- the gas-phase reaction Zr(iBu)4 → ZrH(iBu)3 + Me2C=CH2: ωB97M-V//PBE0-D3(BJ) (remark: not checked against measurements; the saddle lies below the separated products) single-step enthalpy barrier at 298 K 93.6 kJ/mol, Gibbs free energy of activation at 298 K and 1 bar (one step) 96 kJ/mol, Gibbs free energy of activation at 500 K and 1 bar (one step) 97 kJ/mol, Gibbs free energy of activation at 700 K and 1 bar (one step) 97 kJ/mol
- gas-phase abstraction Ru(PhEt)(chd) + H → Ru(cyclo[C(CHCH3)CHCHCHCHCH])(chd) + H2, PhEt: ethylbenzene, chd: 1,3-cyclohexadiene: ωB97M-V//ωB97X-D3(BJ) (remark: this method missed its lab check on activation energies) activation enthalpy at 298 K relative to the separated reactants on the doublet surface 25.4 kJ/mol
- the gas-phase reaction NiCl2 + SiH4 → NiHCl + SiH3Cl: ωB97M(2)//PBE0-D3(BJ) (remark: not checked against measurements; the saddle lies below the separated products; oxidative addition wasn't searched) enthalpy of activation at 298 K (one step, relative to separated reactants) 55.3 kJ/mol
- addition reaction RuO4 + H2O → RuO3(OH)2 in the gas phase: ωB97M-V//ωB97X-D3(BJ) (remark: not checked against measurements) activation enthalpy at 298 K relative to the separated reactants on the singlet surface 130.9 kJ/mol
- gas-phase reaction Ti(C5Me5)(OMe)3 + H2O → Ti(OH)(OMe)3 + C5Me5H: ωB97M(2)//PBE0-D3(BJ) (remark: not checked against measurements; the barrier from the reactants' complex may be much higher) enthalpy of activation at 298 K (one step, relative to separated reactants) 120.0 kJ/mol
- gas-phase reaction TiCl3(NHEt) → TiCl3(NH2) + C2H4: CCSD(T)//PBE0-D3(BJ) (remark: not checked against measurements) single-step enthalpy barrier at 298 K 298.1 kJ/mol
- the gas-phase protolysis Pt(CH3)2(cod) + HCOOH → Pt(HCOO)(CH3)(cod) + CH4, cod: 1,5-cyclooctadiene: ωB97M-V//ωB97X-D3(BJ) (remark: this method missed its lab check on activation energies) activation enthalpy at 298 K relative to the separated reactants on the singlet surface 72.5 kJ/mol
- the gas-phase reaction Y(NEtMe)3 + NH3 → Y(NH2)(NEtMe)2 + HNEtMe: PBE0-D3(BJ) (remark: not checked against measurements; the saddle lies below the separated products; the reactants first form a complex; the barrier from the reactants' complex may be much higher) enthalpy of activation at 298 K (one step, relative to separated reactants) -66.5 kJ/mol, entropy of activation at 298 K and 1 bar (elementary step, from separated reactants) -146 J/(mol K)
- gas-phase silylation reaction SiH2Cl2 + SiHCl3 → SiH2ClSiCl3 + HCl: CCSD(T)//ωB97X-D3(BJ) (remark: not checked against measurements) activation enthalpy at 298 K relative to the separated reactants on the singlet surface 269.1 kJ/mol
- vapor-phase ligand metathesis of RuF5 with SiH2Cl2 giving RuClF4 and SiH2ClF: PW6B95-D3(BJ)//ωB97X-D3(BJ) (remark: not checked against measurements) 298 K activation enthalpy along the spin-quartet route from the free reactants -58.4 kJ/mol
- the gas-phase protolysis SiH2Cl2 + CH3OH → SiHCl2OCH3 + H2: r2SCAN-D4//ωB97X-D3(BJ) (remark: the same calculation in ωB97M-V missed its lab check on activation energies) activation enthalpy at 298 K relative to the separated reactants on the singlet surface 94.3 kJ/mol
- gas-phase reaction HfCpCl3 + SiH(OSiH3)3 → HfHCl3 + Si(OSiH3)3(cyclo[CHCHCHCHCH]), second reactant: a molecular model of a hydride; surface modeled: silica: PBE0-D3(BJ)//ωB97X-D3(BJ) (remark: not checked against measurements; the saddle lies below the separated products; another of the model's groups binds in the highest saddle, which may lie too low) activation enthalpy at 298 K relative to the separated reactants on the singlet surface 121.8 kJ/mol
- the gas-phase reaction MoEt6 → MoHEt5 + C2H4: r2SCAN-D4//PBE0-D3(BJ) (remark: not checked against measurements) single-step enthalpy barrier at 298 K 92.4 kJ/mol
- gas-phase silylation reaction MoO2Br2 + SiH2Cl2 → MoO2(SiHCl2)Br + HBr: PW6B95-D3(BJ)//ωB97X-D3(BJ) (remark: not checked against measurements) activation enthalpy at 298 K relative to the separated reactants on the singlet surface 159.3 kJ/mol
- gas-phase reaction SiH3OH → SiH2O + H2: rev-vdW-DF2//PBE0-D3(BJ) (remark: the same calculation in ωB97M-V missed its lab check on main-group barriers) single-step activation enthalpy at 298 K 240.5 kJ/mol
- gas-phase reaction SiH3N(C(CH3)(NCH(CH3)2))(CH(CH3)2) → HiPr-amd + SiH2, HiPr-amd: N,N'-diisopropylacetamidine: PBE0-D3(BJ) (remark: the same calculation in ωB97M-V missed its lab check on main-group barriers; the saddle lies below the separated products) single-step activation enthalpy at 298 K 127.1 kJ/mol, entropy of activation at 298 K and 1 bar for a single step -9 J/(mol K)
- protonolysis reaction In(CH3)3(g) + HCOOH(g) → In(HCOO)(CH3)2(g) + CH4(g): r2SCAN-D4//ωB97X-D3(BJ) (remark: the same calculation in ωB97M-V missed its lab check on activation energies) activation enthalpy at 298 K relative to the separated reactants on the singlet surface -48.6 kJ/mol
- gas-phase reaction SiH3(NSi2H6) + NH3 → SiH2(NH2)(NSi2H6) + H2, NSi2H6: disilylamido: r2SCAN-D4//PBE0-D3(BJ) (remark: not checked against measurements; the barrier from the reactants' complex may be much higher) enthalpy of activation at 298 K (one step, relative to separated reactants) 124.9 kJ/mol
- the gas-phase reaction Ir(EtCp)(chd) + NH3 → Ir(NH2)(chd) + EtCpH, chd: 1,3-cyclohexadiene: PBE0-D3(BJ) (remark: not checked against measurements; the saddle lies below the separated products; the barrier from the reactants' complex may be much higher) enthalpy of activation at 298 K (one step, relative to separated reactants) 150.0 kJ/mol, entropy of activation at 298 K and 1 bar (elementary step, from separated reactants) -152 J/(mol K)
- gas-phase reaction Be(OMe)2 → BeH(OMe) + HCHO: ωB97M-V//PBE0-D3(BJ) (remark: not checked against measurements) single-step enthalpy barrier at 298 K 218.3 kJ/mol, Gibbs free energy of activation at 298 K and 1 bar (one step) 227 kJ/mol, Gibbs free energy of activation at 500 K and 1 bar (one step) 230 kJ/mol, Gibbs free energy of activation at 700 K and 1 bar (one step) 232 kJ/mol
- gas-phase reaction Hf(OMe)3(OEt) → Hf(OH)(OMe)3 + C2H4: ωB97M(2)//PBE0-D3(BJ) (remark: not checked against measurements) single-step enthalpy barrier at 298 K 274.8 kJ/mol
- the gas-phase reaction Si2H6 → SiH3SiH + H2: rev-vdW-DF2//PBE0-D3(BJ) (remark: the same calculation in ωB97M-V missed its lab check on main-group barriers; the saddle lies below the separated products) single-step activation enthalpy at 298 K 189.0 kJ/mol
- the gas-phase silylation Cu(iPr-amd) + Si2H6 → Cu(SiH3) + SiH3N(C(CH3)(NCH(CH3)2))(CH(CH3)2), iPr-amd: N,N'-diisopropylacetamidinate: r2SCAN-D4//ωB97X-D3(BJ) (remark: not checked against measurements; the saddle lies below the separated products) activation enthalpy at 298 K relative to the separated reactants on the singlet surface -78.3 kJ/mol
- gas-phase reaction HfI4 + H2S → HfI3(SH) + HI: ωB97M-V//PBE0-D3(BJ) (remark: not checked against measurements; the barrier from the reactants' complex may be much higher) enthalpy of activation at 298 K (one step, relative to separated reactants) 69.0 kJ/mol, ΔG^‡ at 298 K, 1 bar for one step, referenced to isolated reactants 108 kJ/mol, ΔG^‡ at 500 K, 1 bar for one step, referenced to isolated reactants 136 kJ/mol, ΔG^‡ at 700 K, 1 bar for one step, referenced to isolated reactants 162 kJ/mol